formula  symmetry  theory  E$_f$ [eV per atom]
PbRhCl$_6$  R$\bar{3}$m  r²SCAN  -0.9